With PBE, we obtain for Sr6Sn2NF (space group Fm-3m) a net moment of 0.00 μB per atom.
With r²SCAN+rVV10, we obtain for Ca3Co2O5Br2 (space group I4/mmm) a calculated band gap of 0.41 eV.